| formula | system | functional | remark | absolute vacuum-level difference between the two surfaces [eV] |
|---|---|---|---|---|
| unsupported ultrathin film of rutile-phase TiO₂ (P42/mnm) consisting of 6 cation planes parallel to (100) | 2×2 lateral supercell (A = 54 Å²), top and bottom surfaces each carrying 1 H₂O | PBEsol on r2SCAN+rVV10 geometries | not checked against measurements; sensitive to the arrangement of H | 0.01 |